MACE-MPA-0 (machine-learned potential) gives C (carbon) (space group Fd-3m, cubic) a bulk elastic modulus of 359 GPa. Experimentally, it has a bulk modulus of 443 GPa (diamond).
GGA-PBEsol gives Ge1 O8 Sn3 (space group Cmmm, orthorhombic) a ρ of 6.708 g/cm³ and a mean nearest-neighbour (NN) spacing of 1.974 angstrom.
GGA-PBEsol gives Hg1 S1 Se1 Zn1 (space group R3m, rhombohedral) a formation energy of -0.45 eV atom⁻¹.
SevenNet-l3i5 (machine-learned potential) predicts that Fe1 Mn1 O6 Sb2 (space group R3, rhombohedral) (+3% uniaxial deformation along [0001]) has an average volume per atom of 13.6 Å^3/atom.